DFT results

| formula | symmetry | theory | result |
|---|---|---|---|
| Y4AuBiSe2 | P2/m | r2SCAN+rVV10 | Vzz(Au) -35.4 ×10²¹ V/m²; Au quadrupolar asymmetry parameter ηQ 0.16; magnitude of the Au quadrupole coupling constant 468 MHz; highest zero-field quadrupole resonance frequency of the Au nuclei 235 MHz; Bi quadrupolar asymmetry parameter ηQ 0.42 |
| IrAuZn | #129 | r2SCAN meta-GGA | Vzz(Ir) 1.44 ×10²¹ V/m²; Ir quadrupolar asymmetry parameter ηQ 0.00; magnitude of the Ir quadrupole coupling constant 28.5 MHz; highest zero-field quadrupole resonance frequency of the Ir nuclei 14.2 MHz; Vzz(Au) 11.6 ×10²¹ V/m²; Au quadrupolar asymmetry parameter ηQ 0.00 |